{"formula": "ilmenite NaBiO3", "sg": "#148", "case": "applied [11-20]–[1-100] shear of +1.8%", "xc": "DFT-PBEsol", "electron effective mass m* [m0]": 0.35}
{"formula": "WO3", "sg": "#63", "case": "uniaxial strain ε = +2.4% along [001]", "xc": "DFT-PBE", "electron effective mass m* [m0]": 0.33, "measured": "unstrained WO3 (P21/c): electron mass 0.9 m_e (298 K, approximate value)"}
{"formula": "Li2HOCl", "sg": "#62", "xc": "DFT-PBEsol", "electron effective mass m* [m0]": 0.57}
{"formula": "SrCaSn2O6", "sg": "P4/mmm", "xc": "DFT-PBEsol", "electron effective mass m* [m0]": 0.21}
{"formula": "GeBi3SbTe7", "sg": "P3m1", "xc": "DFT (LDA)", "electron effective mass m* [m0]": 0.11}
{"formula": "HfZr3Se8", "sg": "P-4m2", "xc": "vdW-DF-cx", "electron effective mass m* [m0]": 0.53}
{"formula": "CSi3O8", "sg": "#12", "xc": "DFT (LDA)", "electron effective mass m* [m0]": 0.84}
{"formula": "SnSi5C6", "sg": "Cm", "xc": "DFT-PBEsol", "electron effective mass m* [m0]": 0.30}
{"formula": "CaAg2GeO4", "sg": "#121", "case": "uniaxial strain ε = +2.4% along [100]", "xc": "DFT (LDA)", "electron effective mass m* [m0]": 0.22}
{"formula": "SnO", "sg": "#31", "case": "ε_biax = -3% in the (010) plane, all other strains zero", "xc": "r²SCAN+rVV10", "electron effective mass m* [m0]": 0.30}
{"formula": "Mg2Cd2SiGeO8", "sg": "#44", "xc": "DFT-PBEsol", "electron effective mass m* [m0]": 0.27}
{"formula": "Sc3InN4", "sg": "#221", "xc": "mBJ", "electron effective mass m* [m0]": 0.46}
{"formula": "B3NP2", "sg": "#44", "case": "+3% isotropic strain within the (100) plane", "xc": "GLLB-SC", "remark": "doubtful", "electron effective mass m* [m0]": 0.37}
{"formula": "thortveitite-type In2Ge2O7", "case": "applied [100]–[010] shear of +5.4%", "xc": "DFT-PBEsol", "electron effective mass m* [m0]": 0.24}
{"formula": "HgBr", "sg": "#139", "xc": "optB88-vdW", "electron effective mass m* [m0]": 0.34}
{"formula": "W3MoS4Se4", "sg": "#8", "case": "ε_biax = +1.6% in the (100) plane, all other strains zero", "xc": "PBE+D3(BJ)", "remark": "doubtful", "electron effective mass m* [m0]": 0.64}
{"formula": "Si2CO6", "sg": "#5", "xc": "DFT-PBE", "electron effective mass m* [m0]": 0.53}
{"formula": "Pb2MgF6", "sg": "P-3m1", "xc": "DFT-PBE", "electron effective mass m* [m0]": 0.76}
{"formula": "Ge2ZrSnO6", "sg": "#123", "xc": "DFT-PBE", "electron effective mass m* [m0]": 0.31}
{"formula": "Al2BN3", "sg": "P3m1", "case": "at 8 GPa", "xc": "DFT-PBEsol", "remark": "doubtful", "electron effective mass m* [m0]": 0.56}
{"formula": "Ba2ZrPbO6", "sg": "#123", "case": "-1.2% isotropic strain within the (001) plane", "xc": "AM05", "electron effective mass m* [m0]": 0.19}
{"formula": "Sc3Ga2AlN6", "sg": "#156", "case": "-1.5% isotropic strain within the (0001) plane", "xc": "DFT-PBE", "electron effective mass m* [m0]": 0.28}
{"formula": "GeSi15", "sg": "#156", "xc": "DFT-PBEsol", "remark": "doubtful: the gap is so narrow that the bands may be inverted", "electron effective mass m* [m0]": 0.28}
{"formula": "Ga2AlAs3", "sg": "#44", "case": "uniaxial ε_[010] = +1.6%, ε⊥ = 0", "xc": "PBE+D3", "electron effective mass m* [m0]": 0.04}